{"formula": "BaRuCoO5", "sg": "#15", "case": "neutral vacant O site (site 1 of 3), 32-atom cell, from the pure elements", "xc": "r2SCAN", "remark": "doubtful", "E_f [eV]": 2.53}
{"formula": "Y2Ni4CuP3", "sg": "P-4m2", "case": "neutral Cu vacancy, 40-atom cell, from the pure elements", "xc": "PBEsol", "E_f [eV]": -0.52}